Q: What does HISS give for interstitial O near the HfSiO4/Si(001) interface (0.5 Å into the Si from interface 2, the lower (001) face of Si against HfSiO4, bonded to 3 Si at charge +2, bonded to 2 Si at charge -2) (remark: one site in one model; a metastable level in HSE06; not converged with the cell's size; its depth differs with its charge; the same calculation in HSE06 missed its lab check)?
A: The ε(+2/+1) − E_VBM, Si is 0.30 eV.

Task: estimate the HISS result for a normal Si–Si bond carrying an added Cl atom close to the Si(001)/Si4O5N2 interface (1.0 Å into the Si from interface 1) (remark: one site in one model; a metastable level in HSE06; the passivant doesn't stay bonded at the defect; the defect moves or rebonds away from this site; its rebonding leaves an atom further out short of a bond; the same calculation in HSE06 missed its lab check).
Answer: ε(0/-1) − E_VBM, Si 0.47 eV

Q: What does r2SCAN meta-GGA give for a Si monovacancy near the SiO2/Si(001) interface (model 3) (0.5 Å into the Si from interface 1, at a site bonded to 4 Si) (remark: one site in one model; one charge is only metastable; includes a wider rearrangement of the stack; its rebonding leaves an atom further out short of a bond; the same calculation in HSE06 missed its lab check)?
A: The ε(0/-2) − E_VBM, Si is 1.56 eV and the ε(-1/-2) − E_VBM, Si is 1.56 eV.

Q: What does HSE06 hybrid DFT give for a Si vacancy with added 2 H near the interface of HfO2 on Si(001) (3.1 Å into the Si from interface 1, the upper (001) face of Si against HfO2) (remark: one site in one model; this method missed its lab check)?
A: The ε(0/-1) − E_VBM, Si is 1.10 eV.